Simulation summary

MoRu3Ge4 (R3) was studied in r2SCAN, where its mean density of states in a window of roughly ±0.2 eV centred on E$_F$ equals 0.670 states/eV per atom. Ba$_2$PtF$_6$ (I4/mmm) was studied in mBEEF (remark: doubtful: a missing or small moment may come from starting with too little spin, or none), where its mean density of states in a window of roughly ±0.2 eV centred on E$_F$ equals 0.118 states/eV per atom. Within OFR2, CsNaCd$_2$Sb$_2$ (P$\bar{3}$m1) (under uniaxial strain of -3% in the [1$\bar{1}$00] direction) is found to have a mean density of states in a window of roughly ±0.2 eV centred on E$_F$ of 0.033 states/eV per atom. Within SOGGA, TiPtSe$_4$ (P2/m) (with the lattice vectors of TiPtS$_4$) is found to have a mean density of states in a window of roughly ±0.2 eV centred on E$_F$ of 0.335 states/eV per atom.